{"formula": "SnGeO4", "sg": "Cmmm, no. 65", "case": "substitutional F impurity at the O site, site 4i at 0 0.32 0, in the growth that favours it most", "xc": "r2SCAN with HSE06 band edges", "midgap formation energy [eV]": -1.01}
{"formula": "(100) VWO4 surface", "sg": "I41md, no. 109", "case": "terminated by O over VWO2, from the bulk band edges", "xc": "r2SCAN+U", "EA [eV]": 4.69}
{"formula": "Pr2(HPO3)3·H2O", "sg": "P21/c, no. 14", "xc": "DFT (r2SCAN)", "formation enthalpy [eV per atom]": -2.25}
{"formula": "(021) PrYbSe3 surface", "sg": "Cmcm, no. 63", "case": "terminated by half a layer of Yb over Se", "xc": "r2SCAN+rVV10", "surface energy γ [J m-2]": 0.89}
{"formula": "Ca0.5Sc0.5Cu2Si2", "sg": "I4/mmm, no. 139", "case": "random-alloy phase", "xc": "DFT (r2SCAN)", "mean nearest-neighbour Ca–Cu distance [Å]": 3.17, "mean nearest-neighbour Ca–Si distance [Å]": 3.03, "mean nearest-neighbour Sc–Cu distance [Å]": 3.15, "mean nearest-neighbour Sc–Si distance [Å]": 2.98}
{"formula": "(110) PtSn4 surface", "sg": "Ccce, no. 68", "case": "terminated by Sn over Sn and Pt", "xc": "DFT (r2SCAN)", "out-of-plane displacement of outer tin atoms (positive away from the slab centre) [Å]": -0.20}
{"formula": "chalcopyrite MgSnP2", "case": "H at an interstitial site", "xc": "DD-RSH-CAM", "ε(-1/+1) − Ev [eV]": 1.67, "Ec − ε(-1/+1) [eV]": 0.58}
{"formula": "orthorhombic LaFeO3", "sg": "Pnma", "case": "(001) surface, ending in 2 O over O", "xc": "r2SCAN+U", "depth of empty surface states below the conduction band minimum [eV]": 0.14, "mean of the two principal surface stresses (tension positive) [N/m]": 2.5}
{"formula": "SnGe7", "sg": "P-43m, no. 215", "case": "isolated P impurity", "xc": "DFT (r2SCAN)", "remark": "it replaces Sn; with a chemical potential of 0.0 eV for the replaced atom", "solution energy referenced to the solute's elemental chemical potential [eV]": 0.26}
{"formula": "TiGe2O6", "sg": "C2/c, no. 15", "case": "substitutional Al impurity at the Ti site", "xc": "r2SCAN with HSE06 band edges", "ε(-1/0) − Ev [eV]": 1.71, "Ec − ε(-1/0) [eV]": 3.42}
{"formula": "Cu0.75Ag0.25AlSe2", "sg": "I-42d", "case": "random alloy", "xc": "DFT (r2SCAN)", "mixing energy [meV per atom]": 7.2, "mixing enthalpy interaction parameter [eV per shared site]": 0.154, "volumetric mass density [g cm⁻³]": 4.83, "relative volume of mixing ΔV_mix/V_Vegard [%]": -0.1}
{"formula": "alpha-quartz SiO2", "sg": "P3221", "case": "C on O's site next to a vacancy of O", "xc": "DFT (r2SCAN)", "remark": "C_O–v_O(-1) has rearranged away from the named sites", "complex binding energy for C_O⁻¹ + V_O⁰ ⇌ (C_O–V_O)⁻¹ (energy released on pairing) [eV]": 1.74}
{"formula": "MgAl2SiN4", "sg": "I-42m", "case": "Al on Si's site", "xc": "r2SCAN with HSE06 band edges", "remark": "further charges may be stable", "ε(-1/0) − Ev [eV]": 1.24, "Ec − ε(-1/0) [eV]": 3.24}
{"formula": "Nb2CS2", "sg": "R-3m, no. 166", "xc": "r2SCAN+rVV10", "E_exf [meV Å⁻²]": 25.3, "E_exfoliation [meV per atom]": 47, "density of states D(EF) of the free-standing layer [per eV per atom]": 0.29, "work function of the layer [eV]": 5.79, "geometric thickness of one layer (without vdW radii) [Å]": 5.63}
{"formula": "benzene chromium tricarbonyl", "sg": "P21/m, no. 11", "case": "Cr monovacancy", "xc": "r2SCAN+rVV10 with HSE06 band edges", "ε(-1/0) − Ev [eV]": 1.56, "Ec − ε(-1/0) [eV]": 2.62, "ε(-2/-1) − Ev [eV]": 3.49, "Ec − ε(-2/-1) [eV]": 0.68}
{"formula": "rutile GeO2", "sg": "P42/mnm", "case": "Sb on Ge's site next to interstitial H", "xc": "hybrid DFT (HSE06)", "complex binding energy for Sb_Ge⁺¹ + H_i⁺¹ ⇌ (Sb_Ge–H_i)⁺² (energy released on pairing) [eV]": -0.51}
{"formula": "platinum dioxide", "sg": "P63mc, no. 186", "case": "Li at an interstitial site, in equilibrium with the phases into which the crystal would decompose", "xc": "r2SCAN+rVV10 with HSE06 band edges", "remark": "further charges may be stable", "midgap formation energy [eV]": 1.07}
{"formula": "Pr5GeSi2", "sg": "I4/mcm", "case": "(001) surface, ending in half a plane of Ge over 2 Pr", "xc": "DFT (r2SCAN)", "mean of the two principal surface stresses (tension positive) [N/m]": -0.1}
{"formula": "CaCuSb", "sg": "P63/mmc, no. 194", "case": "substitutional Te impurity at the Sb site, in the growth that favours it most", "xc": "r2SCAN with HSE06 band edges", "midgap formation energy [eV]": 1.66}
{"formula": "Sr3Ga2O6", "sg": "I4/mmm, no. 139", "case": "substitutional Si impurity at the Ga site", "xc": "r2SCAN with HSE06 band edges", "ε(0/+1) − Ev [eV]": 2.83, "Ec − ε(0/+1) [eV]": 0.02}
{"formula": "BaCaMgAsP", "sg": "Cmc21, no. 36", "case": "substitutional Tb impurity at the Ca site", "xc": "r2SCAN+rVV10 with HSE06 band edges", "remark": "further charges may be stable; 4f levels left out", "ε(0/+1) − Ev [eV]": 1.29, "Ec − ε(0/+1) [eV]": 0.02}
{"formula": "Ag3P11", "sg": "Cm", "case": "(20-1) surface, ending in Ag over P, from the bulk band edges", "xc": "hybrid DFT (HSE06)", "ionization potential (IP) [eV]": 5.24}
{"formula": "α-copper indium diselenide", "case": "substitutional N impurity at the Se site, in the growth that favours it most", "xc": "r2SCAN with HSE06 band edges", "ΔEf(q = 0) with the Fermi energy at the VBM [eV]": 3.06, "ΔEf(q = -1) with the Fermi energy at the VBM [eV]": 3.11}
{"formula": "(10-11) CuGeAsS surface", "sg": "R3m, no. 160", "case": "terminated by half a layer of S over Cu", "xc": "DFT (r2SCAN)", "work function [eV]": 5.48}
{"formula": "beta-gallium oxide", "sg": "C2/m, no. 12", "case": "O self-interstitial adjacent to a substitutional Al impurity at the Ga site", "xc": "hybrid DFT (HSE06)", "complex binding energy for Al_Ga⁰ + O_i⁺¹ ⇌ (Al_Ga–O_i)⁺¹ (energy released on pairing) [eV]": 0.12, "complex binding energy for Al_Ga⁰ + O_i⁰ ⇌ (Al_Ga–O_i)⁰ (energy released on pairing) [eV]": 0.12, "complex binding energy for Al_Ga⁰ + O_i⁻² ⇌ (Al_Ga–O_i)⁻² (energy released on pairing) [eV]": 0.19}
{"formula": "(10-11) Fe3AlGe surface", "sg": "R-3m, no. 166", "case": "terminated by FeAl over Ge", "xc": "DFT (r2SCAN)", "out-of-plane displacement of outer iron atoms (positive away from the slab centre) [Å]": -0.44, "out-of-plane displacement of outer aluminum atoms (positive away from the slab centre) [Å]": -0.26}
{"formula": "(10-10) ZrV6P4 surface", "sg": "P-6m2, no. 187", "case": "terminated by 2 P over V and, on the other side, terminated by V over 2 V", "xc": "DFT (r2SCAN)", "mean surface excess energy per unit area [J m-2]": 1.99, "mean surface stress (fxx + fyy)/2 (tension positive) [N/m]": 0.5}
{"formula": "(110) BST50 surface", "sg": "I4mm, no. 107", "case": "terminated by Ti2O4 over BaSrO2, from the bulk band edges", "xc": "hybrid DFT (HSE06)", "ionization potential (IP) [eV]": 7.25}
{"formula": "YSc3O6", "sg": "Ia-3, no. 206", "case": "neutral Sc monovacancy, Sc-rich", "xc": "DFT (r2SCAN)", "E_f [eV]": 13.19}
{"formula": "MgAl2Se4", "sg": "R-3m", "case": "Se on Al's site", "xc": "r2SCAN+rVV10 with HSE06 band edges", "remark": "further charges may be stable", "no. of unpaired e⁻ (charge +1)": 0.00, "no. of unpaired e⁻ (charge 0)": 1, "no. of unpaired e⁻ (charge -1)": 0.00, "no. of unpaired e⁻ (charge -3)": 0.00}
{"formula": "baddeleyite (zirconia)", "case": "F at an interstitial site adjacent to a substitutional La impurity at the Zr site", "xc": "hybrid DFT (HSE06)", "remark": "the host may rearrange around La_Zr–F_i(0)", "spin magnetic moment in the 0 charge state [μB]": 0}
{"formula": "2H β-gallium selenide", "case": "Se monovacancy", "xc": "DD-RSH-CAM", "ε(-1/0) − Ev [eV]": 1.46, "Ec − ε(-1/0) [eV]": 0.73, "ε(-2/-1) − Ev [eV]": 1.89, "Ec − ε(-2/-1) [eV]": 0.31}